First-principles data

r2SCAN meta-GGA gives K1 O2 Ti1 (R-3m) (remark: the magnetic order is undecided) a max. atomic moment of 0.67 μB, a magnetization of 0.00 T, a modulus of the electron spin polarization P(EF) of 0.00 % and an E(lowest non-FM order) − E(FM) of -4 meV per magnetic atom.

r2SCAN meta-GGA gives B6 Nb4 P2 Sc1 (P-6m2) (spin-orbit: if heavy) a r2SCAN logarithmically averaged phonon energy ħω_log, with the spin-orbit coupling correction if any of 36.6 meV and a r2SCAN λ⟨ω²⟩ with spin-orbit correction where applied of 585 meV².